With RPBE on r2SCAN geometries, we obtain for a substitutional sodium impurity at the nickel site in NiSi₂ (nickel disilicide) in Fm3̄m (rich limits set by the pure elements or spontaneous vacancies, ignoring other compounds) (remark: not checked against measurements) a dissolution energy of Na from bulk Na (Ni-rich) of 5.79 eV and a dissolution energy of Na from bulk Na (Si-rich) of 4.85 eV.
With optB86b-vdW on r2SCAN geometries, we obtain for Zr on Ru's site in RuAl in Pm-3m (rich limits set by the pure elements or spontaneous vacancies, ignoring other compounds) (remark: not checked against measurements) a dissolution energy of Zr from bulk Zr (Ru-rich) of 0.40 eV and a dissolution energy of Zr from bulk Zr (Al-rich) of -0.86 eV.
With PBEsol on r2SCAN geometries, we obtain for an Pt atom inserted into amorphous TiSi (relaxed from the largest voids, mean over sites) (remark: not checked against measurements; a learned potential made the glass) a dissolution energy relative to bulk Pt of -1.23 eV.
With RPBE on r2SCAN geometries, we obtain for a substitutional nickel impurity at the titanium site in Ti₂AlC in P6₃/mmc (remark: not checked against measurements) a defect formation energy of dissolved Ni, chemical potentials fixed by bulk Ni and bulk Ti of 2.39 eV.
Calculations on a substitutional rhodium impurity at the silicon site in TiSi₂ (titanium disilicide) in Cmcm (the lowest of the inequivalent sites) with RPBE on r2SCAN geometries (remark: not checked against measurements) yield a defect formation energy of dissolved Rh, chemical potentials fixed by bulk Rh and bulk Si of -0.83 eV.
With DFT-r2SCAN, we obtain for a boron interstitial defect in NbSi₂ (niobium disilicide) in P6₂22 (most stable site, B next to 4 Si and 4 Nb, B taken from B2H6 with release of H2) (remark: not checked against measurements) an energy of solution ΔE_sol (ZPE not included) of 1.06 eV and a ZPE-corrected solution energy of 0.73 eV.
Calculations on Rh on Ni's site in NiSi in Pnma with DFT-r2SCAN (remark: not checked against measurements) yield a defect formation energy of dissolved Rh, chemical potentials fixed by bulk Rh and bulk Ni of -0.68 eV.
Calculations on a substitutional germanium impurity at the carbon site in Ta₂C (tantalum hemicarbide) in P3̄m1 (rich limits set by the pure elements or spontaneous vacancies, ignoring other compounds) with PBEsol on r2SCAN geometries (remark: not checked against measurements) yield a dissolution energy of Ge from bulk Ge (Ta-rich) of 2.87 eV and a dissolution energy of Ge from bulk Ge (C-rich) of 4.87 eV.
Calculations on an extra Ge atom in amorphous SiBCN with 8% H (charge 0, mean over cells' lowest sites) with r2SCAN+rVV10 on r2SCAN geometries (remark: not checked against measurements; the glass is a bond-switching model; the guest binds to a flaw of the glass in some cells; the glass settled further in some cells) yield a dissolution energy relative to bulk Ge of -0.42 eV and a solution energy relative to an isolated Ge atom of -4.48 eV.
With optB86b-vdW on r2SCAN geometries, we obtain for a substitutional tin impurity at the silicon site in Ti₃SiC₂ (titanium silicon carbide) in P6₃/mmc (remark: not checked against measurements) a defect formation energy of dissolved Sn, chemical potentials fixed by bulk Sn and bulk Si of 0.53 eV.
Calculations on a substitutional zinc impurity at the aluminum site in Ru₂Al₃ in I4/mmm (the lowest of the inequivalent sites, rich limits set by the pure elements or spontaneous vacancies, ignoring other compounds) with DFT-r2SCAN (remark: not checked against measurements) yield a dissolution energy of Zn from bulk Zn (Ru-rich) of 0.01 eV and a dissolution energy of Zn from bulk Zn (Al-rich) of 1.28 eV.
With RPBE on r2SCAN geometries, we obtain for Ta on Al's site in AuAl2 in Fm-3m (remark: not checked against measurements) a defect formation energy of dissolved Ta, chemical potentials fixed by bulk Ta and bulk Al of 1.93 eV.
Calculations on Fe on Ta's site in Ta2N in P-31m with optB86b-vdW on r2SCAN geometries (remark: not checked against measurements) yield a defect formation energy of dissolved Fe, chemical potentials fixed by bulk Fe and bulk Ta of 2.02 eV.
Calculations on a substitutional tin impurity at the boron site in TiB₂ (titanium diboride) in P6/mmm (rich limits set by the pure elements or spontaneous vacancies, ignoring other compounds) with DFT-r2SCAN (remark: not checked against measurements; may not be converged with the cell's size) yield a dissolution energy of Sn from bulk Sn (Ti-rich) of 7.30 eV and a dissolution energy of Sn from bulk Sn (B-rich) of 8.98 eV.
Calculations on Si on C's site in ZrC in Fm-3m (rich limits set by the pure elements or spontaneous vacancies, ignoring other compounds) with PBEsol on r2SCAN geometries (remark: not checked against measurements) yield a dissolution energy of Si from bulk Si (Zr-rich) of 1.41 eV and a dissolution energy of Si from bulk Si (C-rich) of 2.37 eV.
Calculations on a phosphorus interstitial defect in TiSi (titanium monosilicide) in Pnma (most stable site, P next to 4 Ti and 4 Si, P taken from P2 gas) with DFT-r2SCAN (remark: not checked against measurements) yield an energy of solution ΔE_sol (ZPE not included) of 2.09 eV and a ZPE-corrected solution energy of 2.13 eV.